Computed values

We ran HSE06 ΔSCF on r²SCAN geometries on a Sn–Sn defect pair (SnHf–SnHf) in baddeleyite-type hafnia (charge -2, atom: O with 2 Sn at 1.98 to 2.17 Å and 1 Hf at 2.06 Å, 2.0 Å from the defect) (remark: such values missed their lab check) and found that its O 1s core-level shift relative to the same site in the perfect crystal is -0.61 eV and its O 1s BE shift referenced to the mean over O sites in the pristine host is -0.87 eV.